With DFT (r2SCAN), we obtain for oxygen vacancy in amorphous mixed Ga–Zn oxide, metal ratio Ga:Zn = 1:2 (avg. over sites) (remark: a learned potential made the glass; not checked against measurements; the RPA puts such levels lower in energy) a transition level (0/+2) below Ec of -0.03 eV and a +2/0 defect level depth below the conduction band edge (positive = below EC), after any hop to a lower-energy site in each charge state of -0.12 eV.

Calculations on self-trapped holes (a peroxide at charge +2) in amorphous Ga-Zn oxide (Ga:Zn = 2:1) (averaged over sites at the valence band maximum) with HSE06 (relaxed in HSE06) (remark: a learned potential made the glass; not checked against measurements, and a related check on crystals missed) yield a transition level (0/+2) below Ec of 2.43 eV, a double donor level (+1/+2) below Ec of 2.14 eV, a donor level (0/+1) below Ec of 2.71 eV, a transition level (0/+2) above Ev of 0.70 eV, a double donor level (+1/+2) above Ev of 0.99 eV and a donor level (0/+1) above Ev of 0.41 eV.

With HSE06 (relaxed in HSE06), we obtain for interstitial H in amorphous Ga2O3 (mean over sites) (remark: a learned potential made the glass; not checked against measurements; the RPA puts such levels lower in energy) an E_CBM − ε(+1/-1) (hydride only for q = -1) of -0.14 eV.

With DD-PBE0, we obtain for O_i defect in amorphous In-Ga-Zn oxide, cation ratio In:Ga:Zn = 10:1:1 (at a site where it rests at charge 0 as a peroxide ion, with O bonded to Ga at 1.86 Å, In at 2.40 Å, and O bonded to Zn at 2.19 Å, In at 2.20 Å, In at 2.22 Å) (remark: a learned potential made the glass; not checked against measurements, and a related check on crystals missed; a single hole may be bound too weakly; one site in one model; a lower form exists) a double acceptor level (-2/-1) below Ec of 1.05 eV and a double acceptor level (-2/-1) above Ev of 1.87 eV.

With hybrid DFT (HSE06), we obtain for a-InGaZnO (In:Ga:Zn = 2:2:1) with one O atom replaced by N (on a threefold-coordinated O site with Ga (1.85, 1.86 Å) and In (2.25 Å) neighbors in the pristine host) (remark: a learned potential made the glass; not checked against measurements, and a related check on crystals missed; the RPA puts such levels lower in energy; one site in one model; includes a lasting rearrangement of the glass) a transition level (-1/+1) below Ec of 0.57 eV.

Calculations on O-site N in amorphous In-Zn mixed oxide ([In]:[Zn] = 5:1) (on a threefold-coordinated O site with In neighbors at 2.04, 2.07 and 2.11 Å in the pristine host) with HISS (remark: a learned potential made the glass; not checked against measurements, and a related check on crystals missed; one site in one model; includes a lasting rearrangement of the glass) yield a transition level (-1/+1) below Ec of 0.18 eV.

With HISS, we obtain for interstitial H in amorphous In-W-Zn oxide (In:W:Zn = 3:1:2) (155-atom sample no. 1) (remark: a learned potential made the glass; not checked against measurements) a thermodynamic transition level (+1/-1) below EC (most favorable site per charge state, only hydride configurations at q = -1) of 0.09 eV and an Ec − E(+1/-1), lowest-energy site for each charge state of 0.19 eV.

Calculations on H_i defect in amorphous In-Si-Zn oxide, cation ratio In:Si:Zn = 3:1:2 (sample mean) with DFT (r2SCAN) (remark: a learned potential made the glass; not checked against measurements; the RPA puts such levels lower in energy; some of its traps are shallow in r2SCAN, and may ionise in a larger cell) yield an Ec − E(+1/-1), lowest-energy site for each charge state of -0.69 eV.

Calculations on interstitial O in non-crystalline In-Zn oxide of metal ratio In:Zn = 2:1 (site whose relaxed geometry at charge 0 is a peroxide anion, cation neighbors In at 2.11 and 2.23 Å for one O, Zn at 1.97 Å and In at 2.20 Å for its partner) with DFT (r2SCAN) (remark: a learned potential made the glass; not checked against measurements, and a related check on crystals missed; a single hole may be bound too weakly; one site in one model; includes a lasting rearrangement of the glass) yield an acceptor level (-1/0) below Ec of 0.66 eV, a double acceptor level (-2/-1) below Ec of 0.62 eV, an acceptor level (-1/0) above Ev of 0.28 eV and a double acceptor level (-2/-1) above Ev of 0.32 eV.

With hybrid DFT (HSE06), we obtain for O-site Cl in amorphous Ga-Zn mixed oxide ([Ga]:[Zn] = 1:5) (on a threefold-coordinated O site with Ga (1.80, 1.82 Å) and Zn (1.96 Å) neighbors in the pristine host) (remark: a learned potential made the glass; not checked against measurements; one site in one model; one of its charges may have a lower form; the ion has left its site, so it's more like an interstitial near a neutral vacancy; includes a lasting rearrangement of the glass) a transition level (-1/+1) below Ec of -0.47 eV.

Calculations on a single O2 molecule in an interstitial position in amorphous 2:1 In-Ga oxide (at a site beside a void where it rests at charge 0 as a triplet O2 molecule, with O bonded to In at 2.33 Å, In at 2.52 Å, and O bonded to In at 2.64 Å, In at 2.65 Å) with DFT (r2SCAN) (remark: a learned potential made the glass; not checked against measurements, and a related check on crystals missed; one site in one model) yield a double acceptor level (-2/-1) below Ec of 0.57 eV.

Calculations on interstitial O in non-crystalline In-Ga oxide of metal ratio In:Ga = 1:2 (site whose relaxed q = 0 state is a peroxy group, bonds in Å: first O to Ga 1.95 and In 2.18, second O to In 2.14 and 2.15) with DFT (r2SCAN) (remark: a learned potential made the glass; not checked against measurements, and a related check on crystals missed; a single hole may be bound too weakly; one site in one model; includes a lasting rearrangement of the glass) yield a double acceptor level (-2/-1) below Ec of 1.46 eV and a double acceptor level (-2/-1) above Ev of 0.53 eV.

With DFT (r2SCAN), we obtain for a-InGaZnO (In:Ga:Zn = 3:1:1) with one O atom replaced by N (oxygen site, original nearest neighbors: Zn 1.92 Å, In 2.06 Å, In 2.08 Å) (remark: a learned potential made the glass; not checked against measurements, and a related check on crystals missed; a single hole may be bound too weakly; one site in one model; includes a lasting rearrangement of the glass) a donor level (0/+1) below Ec of 0.24 eV and a donor level (0/+1) above Ev of 0.86 eV.

With HISS, we obtain for an O vacancy in amorphous In2O3 (in cells of 150 atoms) (avg. over sites) (remark: a learned potential made the glass; not checked against measurements; only 11 of 24 sites gave a value; leaves out sites that trap nothing, so probably too deep for the whole film; some of its traps are shallow in r2SCAN, and may ionise in a larger cell) a +2/0 transition level below the conduction band, with both charges kept at one site of -0.45 eV.

Calculations on O_i defect in amorphous In-Ga-Zn oxide, cation ratio In:Ga:Zn = 2:1:3 (at a site where it rests at charge 0 as a peroxide ion, with O bonded to Zn at 1.98 Å, Zn at 2.06 Å, Zn at 2.07 Å, and O bonded to Zn at 1.92 Å, In at 2.20 Å) with hybrid DFT (HSE06) (remark: a learned potential made the glass; not checked against measurements, and a related check on crystals missed; the RPA puts such levels lower in energy; one site in one model) yield a transition level (-2/0) below Ec of 0.80 eV.

With DD-PBE0, we obtain for interstitial H in amorphous In-Sn-Zn oxide (In:Sn:Zn = 4:1:1) (150-atom sample no. 3) (remark: a learned potential made the glass; not checked against measurements) a thermodynamic transition level (+1/-1) below EC (most favorable site per charge state, only hydride configurations at q = -1) of -1.12 eV and an Ec − E(+1/-1), lowest-energy site for each charge state of -0.82 eV.